1. LaOsGe2 [P21/m]: r2SCAN formation energy -0.61 eV per atom
2. orthorhombic dinickel silicide (Ni2Si) [Pnma], compare: mixture: LDA against the same mixture energy in LDA above the mixture of its competing phases -47 meV per atom
3. NiPtF6 [R-3]: r2SCAN net magnetic moment 0.25 μB per atom [measured: saturation moment per atom 0.136 μB (LiSbF6 type, 4.2 K, magnetization vs 1/H)]
4. tetragonal KW2As2 [I4/mmm]: r2SCAN volume 22.4 Å³ per atom
5. K3Na(SO4)2 [P-3m1]: DD-r2SCANH excess of the least direct gap over the band gap by DD-r2SCANH 0.11 eV
6. NaScMo2O8 [C2/c]: NEVPT2 energy of Cr³⁺'s ⁴T2 band 1.98 eV, energy of Cr³⁺'s ⁴T1(F) band 2.99 eV
7. rhombohedral Ra2Ba6Pt3P3 [R3]: r2SCAN formation energy -1.00 eV per atom
8. strained Ir/Co3/Cu1/Ag1 heterostructure (ε = −1.5%): PBEsol strain energy of magnet and cap 1.97 J/m²
9. orthorhombic LaPd2Si [Pnma]: r2SCAN volume 19.2 Å³ per atom
10. rhombohedral PbTi2SnO6 [R3]: r2SCAN+rVV10 volume 15.3 Å³ per atom
11. orthorhombic PbInBr3 [Cmcm], H_i center: the study of a defect (r2SCAN+rVV10, against HSE06's band edges) defect's formation energy in mid-gap, under the growth that favours it 1.81 eV, formation energy of interstitial H⁺ at the valence-band top, from H2 gas 0.50 eV
12. SrAl2S4 [Cccm]: r2SCAN+rVV10 formation energy -1.70 eV per atom
13. rhombohedral CaNiO3 [R-3]: r2SCAN+U volume 11.2 Å³ per atom
14. orthorhombic copper manganese arsenide (MnCuAs) [Pnma]: r2SCAN formation energy -0.25 eV per atom
15. D022 VNi3 [I4/mmm], (112) surface: learned potential, on a structure that it relaxed and DFT didn't adsorption energy of H by a learned potential, which relaxed the structure -0.67 eV, adsorption energy of OH by a learned potential, which relaxed the structure -0.93 eV, adsorption energy of H less that of OH by a learned potential, which relaxed the structure 0.26 eV
16. orthorhombic TlCdBr3 [Pnma]: r2SCAN+rVV10 density 6.28 g/cm³, energy above competing phases -16 meV/atom, cohesive energy 2.66 eV/atom
17. orthorhombic PtIn3 [Cmce]: PBE density 9.52 g/cm³, energy above competing phases 65 meV/atom, cohesive energy 3.41 eV/atom, states at Fermi level 0.41 per eV per atom
18. Pb6I7Br7 [C2/m]: r2SCAN+rVV10 density 6.27 g/cm³, cohesive energy 2.74 eV/atom
19. Pb3Br2F4 [I4/mmm]: r2SCAN formation energy -2.10 eV per atom
20. Pt/Rh(111) at +2% strain, 100 °C: VASP (RPBE) d-band centre -2.25 eV, lowest exchange energy with the second layer 0.29 eV, M-CO stretch of atop CO 472 cm⁻¹, desorption temperature 321 K, CO coverage 0.25 ML
21. H–Si–Si–OH dimer with O inserted into the dimer bond (−1% applied strain): VASP (PBE, initial state) O 1s shift 0.03 eV, Si 2p shift of the left atom 0.42 eV
22. orthorhombic YAgSe2 [P2_12_12_1]: HSE06 calculated band gap 2.05 eV
23. hexagonal Sc2Zr3Pt3 [P6_3/mcm]: r2SCAN formation energy -0.97 eV per atom
24. 10^20.4 cm⁻³ Ga-doped germanium grown at a temperature of 400 °C: HSE (25% exact exchange in Si, 33% in Ge) defect energies with mass action log10 of the holes per cm³ 20.40
25. NbMoSi4 [P6422]: r2SCAN volume 13.9 Å³ per atom
26. (100)-oriented tetragonal CuZnS2 surface [I-42d]: r2SCAN surface energy 0.63 J/m²
27. rock-salt zirconium monosulfide: PBE net magnetic moment 0.00 μB per atom
28. copper (111) held at 100 °C under a pressure of 10000 Pa: our DFT code (PBE) (remark: counted from water less hydrogen) energy of adsorbed O 0.96 eV
29. Si: silicon with 3 Si added, in charge state +2, structure 5f1280: our DFT code (PBEsol) energy from the start 1.52 eV
30. tetragonal NaGaSiTe4 [I-4]: r2SCAN+rVV10 density 4.32 g/cm³, energy above competing phases 106 meV/atom, cohesive energy 3.06 eV/atom
31. Au3In/Ag(111), 250 °C, 1 Pa: our DFT code (PBE) lowest exchange energy with the second layer 0.06 eV, barrier of O + H 0.41 eV, barrier of OH + H 1.35 eV
32. anion-first Al3InAs4/Al3GaAs2Sb2 interface with Al3GaAs2Sb2 under +0% strain: PBEsol size of the barrier's strain 2.27 %